DFT results

| formula | space group | case | theory | remark | result |
|---|---|---|---|---|---|
| Be24HfMn | C2/m, monoclinic | - | MACE-MPA-0 (machine-learned potential) | - | E_f -0.1 eV atom⁻¹ |
| NaLiSc2Te4 | P4/mmm | Br substituting for Te (next to 2 Na and 4 Sc), 25% Br | PBEsol | doubtful | density of states within about 0.4 eV of the Fermi energy 0.348 states/eV per atom |
| HfZr3N4 | R-3m, rhombohedral | neutral Hf monovacancy, 32-atom cell | PBEsol | - | mean radial displacement of the defect's first coordination shell (positive outward) 0.108 Å; maximum host-atom displacement Δr_max 0.108 Å |
| ZrTiN | Pmn21, orthorhombic | (100) surface plane, 6.3 Å film | PBE | - | work function Φ 3.0 eV |
| HfZrGe2O8 | I-4, tetragonal | - | SevenNet-0 (machine-learned potential) | - | polycrystalline transverse sound velocity 3.365 km/s; Θ_D (elastic) 510.0 K |
| PtGa | P213 | neutral Pt-on-Ga antisite, 32-atom cell | PBE | - | mean radial displacement of the defect's first coordination shell (positive outward) 0.126 Å; maximum host-atom displacement Δr_max 0.176 Å |
| Mg3CdZn2S6 | C2, monoclinic | - | PBEsol | - | static dielectric constant κ 8 |
| LiAgS | I4/mmm, tetragonal | - | revPBE+D3(BJ) | - | m_e* 0.37 mₑ |